First-principles data

Q: What does r²SCAN+rVV10//rev-vdW-DF2 give for the reaction Rh(CH2CHCHCH2)(Cp)* → Rh(CH2CHCHCH)(Cp)* + H* on Rh(111) precovered with 5.7 NH per nm² (1.57 nm² cell) (remark: the same calculation in rev-vdW-DF2 missed its lab check on clean surfaces' barriers; an adsorbate's ring lies on the surface, and has nearly left its metal; an adsorbed state may be short-lived; the slab's lower magnetic state isn't used)?
A: The E_a from the adsorbed reactant is 0.84 eV.

Task: estimate the optB88-vdW//rev-vdW-DF2 result for the dissociation RuF5* → RuF4* + F* on the mixed Ru/Si-terminated RuSi(110) surface (CsCl structure) precovered with 16.5 Ru atoms per nm² (0.97 nm² cell) (remark: the same calculation in rev-vdW-DF2 missed its lab check on clean surfaces' barriers; the program warned about an electronic state; it may split as it lands).
Answer: E_a from the adsorbed reactant 0.39 eV

Task: estimate the HSE06 result for interstitial-type H defect near the boundary of non-crystalline Al2O3 on non-crystalline Si3N4 (4.0 Å into the amorphous Si3N4 from interface 2, bonded to 1 N at charge +1, bonded to 1 N at charge -1, Fermi level at the VBM of amorphous Si3N4, against H2 molecules) (remark: one site in one model; the H stays a proton, with its electrons on the stack's own atoms; not checked against measurements).
Answer: formation energy for a defect charge of 0 2.09 eV and formation energy for a defect charge of -1 2.57 eV

Task: estimate the DD-r²SCAN + one-dimensional multiphonon theory with HSE06 coupling result for the P_C-C_i complex in 4H-SiC (on the quasi-cubic site of C, net spin 0 μB at charge +3 and 1 μB at charge +2, in a metastable form at charge +3) (remark: it has rearranged away from the named sites; the pair isn't bound at some charges; the carrier changes its orbital on the way; one vibration describes it poorly; from an extrapolated curve; other routes probably dominate; such values missed their lab check badly, and real capture can be far faster).
Answer: electron trapping cross-section at room temperature, direct multiphonon mechanism, trap charge +3 before capture 1.2e-24 cm²

Q: What does HSE06 give for the C_O-Sc_Hf complex in ordered Hf0.5Zr0.5O2 [Pc] (an ordered alloy, in its lowest form at each charge) (remark: the spin is unsure; not checked against measurements)?
A: The Ω_rel for q = +1 with E_F at the valence-band maximum is 3.4 Å³, the relaxation volume at charge +1, Fermi level at the bottom of the conduction band is 5.1 Å³, the sensitivity of the defect formation energy to biaxial tensile strain in the (001) plane, charge state +1, electron chemical potential at the VBM is -51 meV/% and the strain sensitivity of the charged-state formation energy at the VBM, q = +1, uniaxial tensile stress along [100], signed per unit tensile strain is 24 meV/%.

Q: What does PBEsol give for In_5 on Mo(110)-(2×1)-O (0.5 ML, threefold hollow sites) (unreacted with the surface) (remark: the same calculation in r2SCAN+rVV10 missed its lab check; a larger cell may hold a lower, longer shape)?
A: The relative energy of the upright or heaped isomer with respect to the flat-lying isomer is 0.48 eV.

Task: estimate the r²SCAN result for a Ga atom (bonded to 4 O; 3.71 Å from the defect) at an O vacancy (charge 0; the missing O was bonded to 1 In and 2 Ga; nearest metals Ga at 1.4 Å, In at 1.9 Å, Ga at 2.2 Å, In at 3.6 Å and Ga at 3.7 Å) in amorphous InGaO_x (In/Ga = 1/1) (remark: not checked against measurements; a learned potential made the glass; with the core hole its sign may differ).
Answer: initial-state gallium 1s core-electron binding energy minus its mean value in the film without defects 0.16 eV and Ga 1s binding energy shift in the initial-state approximation, relative to the same atom without the defect 0.18 eV

Task: estimate the r²SCAN on r²SCAN+rVV10 geometries result for an F atom (bonded to Si, and to Ti of the surface; one of 2 alike) of intact adsorbed SiF4 on hydroxylated (001) surface of anatase TiO2 with 4.7 terminal OH groups per nm² (coverage 0.78 per nm²) (remark: the real surface's full reconstruction is left out).
Answer: atoms-in-molecules (AIM) charge on F in the ground state -0.83 e, Bader atomic charge q(F) in the core-hole final state, hole charge counted -0.04 e, Bader electrons gained by the adsorbate upon core-hole creation (overestimates the charge transfer) 0.16 and full span of initial-state F 1s XPS shifts within the set of like atoms (highest − lowest) 0.06 eV